Calculations on the reaction RuO4 → RuO4* (between the inhibitors) at a full inhibitor layer of butanethiol (bound by BuSH → C4H9S* + ½ H2; 5.7 per nm²) on pristine Ru(0001) (1.57 nm² surface unit cell) with r2SCAN+rVV10 (remark: not checked against measurements; the inhibitors move aside, over an unknown barrier) yield a reaction energy from the separated reactants to the adsorbed products of -3.06 eV.